Computed values

LiAgMgGaAlS₅ [P2₁, no. 4] by hybrid DFT (HSE06) => cell volume per atom 21.2 Å^3/atom
Cs₂Pt₂In [Immm, no. 71] by r2SCAN+rVV10 => cell volume per atom 30.1 Å^3/atom
Pt3BiSb2 [Cmcm] by DFT (PBEsol) => cell volume per atom 21.3 Å^3/atom
Ba₄Ti₂Nb₄O₁₃ [I4/mmm, no. 139], without spin polarization by DFT (r2SCAN) => cell volume per atom 13.9 Å^3/atom
Cd₂Zn₂PSe₂I [Pc, no. 7] by r2SCAN+rVV10 => cell volume per atom 26.6 Å^3/atom
Hf₂Ge₂SbTe [P4/nmm, no. 129] by r2SCAN+rVV10 => cell volume per atom 20.8 Å^3/atom
Ba₂CdHfO₅ [Pmma, no. 51] by DFT (r2SCAN) => cell volume per atom 16.5 Å^3/atom
Cs₂Cu₂MgI₃Br₃ [P2₁/m, no. 11] by r2SCAN+rVV10 => cell volume per atom 33.3 Å^3/atom